Simulation summary

In<sub>3</sub>Al<sub>2</sub>P<sub>4</sub>As [Imm2, No. 44] was studied in DFT (r2SCAN) (remark: without LO-TO splitting), where its top zone-centre optical mode equals 426 cm⁻¹.
B1 barium telluride (-1.5% (110) biaxial strain) was studied in DFT-PBEsol (remark: without LO-TO splitting), where its top zone-centre optical mode equals 108 cm⁻¹.